crystal & space group & functional & result \\
\hline
Ba2Cu3O6 & Fmmm & r2SCAN & net spin moment 0.1 μB/atom \\
AlPuO3 & Pm-3m & r2SCAN & average electron effective mass 6.00 m₀ \\
double perovskite La₂CoPtO₆ & - & r2SCAN+U & net spin moment 0.0 μB/atom \\
RhV₃Te₈ & C2/m & r2SCAN+rVV10 & formation energy from the elements -0.4 eV/atom \\
FrAgGeF6 & P312 & r2SCAN & V_zz(Fr) -14.4 ×10²¹ V/m²; electric field gradient asymmetry η at the francium nucleus 0.00; V_zz(Ag) 6.59 ×10²¹ V/m²; electric field gradient asymmetry η at the silver nucleus 0.00; V_zz(Ge) 0.076 ×10²¹ V/m²; electric field gradient asymmetry η at the germanium nucleus 0.00 \\
CaTi2O5 & Pbam & r2SCAN shifted to the HSE06 gap & E_onset (direct absorption, α = 1/μm) 4.39 eV; calculated absorption onset relative to the band gap 0.10 eV; E_onset (direct absorption, α = 10/μm) 4.88 eV; optical absorption coefficient for vertical transitions at a wavelength of 589 nm 0.00 per μm; ideal solar cell efficiency η (thickness L = 0.5 μm, direct absorption) 0.0 % \\
Bi₂CdRhO₆ & R3 & r2SCAN & V_zz(Cd) 6.58 ×10²¹ V/m²; electric field gradient asymmetry η at the cadmium nucleus 0.00; V_zz(Rh) 1.02 ×10²¹ V/m²; electric field gradient asymmetry η at the rhodium nucleus 0.00 \\
Pt2AuIn & P4/mmm & r2SCAN & shear modulus G 62.2 GPa; tensile modulus 168 GPa; ν 0.35; density 17.4 g cm⁻³; bulk modulus −V(∂P/∂V) 191 GPa; A^U 0.33 \\